crystal, case, method, remark, ΔE‡ relative to the separated reactants [eV], activation barrier from the adsorbed state [eV], "ΔE_TS, inhibited minus uninhibited surface, each at its best site [eV]", "reaction energy with the products still adsorbed, referenced to the separated reactants [eV]", energy of the separated products relative to the separated reactants [eV]
methylated a-SiO2 (SiOCH model) with 2.8 Si-CH3 and 1.4 OH per nm², "reaction O-H* + HfCl4 → O-HfCl3* + HCl at a full inhibitor layer of butylphosphonic acid (bound by BuPO3H2 + OH* → PC4H10O3* + H2O; 0.7 per nm²), in-plane cell area 1.45 nm²", r2SCAN+rVV10, not checked against measurements; one patch of a glass that a learned potential made; the slab may have a lower form, 0.22, 1.87, 0.50, -0.06, 0.31